DFT results

[PBE] tetragonal zirconia, +0.5% uniaxial strain along [110]: mean transverse strain = -0.102 %
[PBEsol] Mn-Fe-Pt-Ni compound MnFe2Pt4Ni5 [P4mm], +3% uniaxial strain along [001]: mean transverse strain = -0.959 %
[PBEsol] Ti5Ge3 [P63/mcm], -1.5% uniaxial strain along [0001]: mean transverse strain = 0.212 %
[PBE] europium lead telluride EuPbTe2 [R-3m], -0.8% uniaxial strain along [0001]: mean transverse strain = 0.270 %
[PBE] ordered Sn0.375Si0.125Ge0.5 [P3m1], +1% uniaxial strain along [0001]: mean transverse strain = -0.218 %
[PBEsol] SnPbSeTe [P4/mmm], -3% uniaxial strain along [001]: mean transverse strain = 0.141 %
[PBEsol] Pt-Pd compound PtPd4 [R-3m], -1% uniaxial strain along [0001]: mean transverse strain = 0.338 %
[PBEsol] Ba2CeZrO6 [P4/mmm], -1.2% uniaxial strain along [110]: mean transverse strain = 0.285 %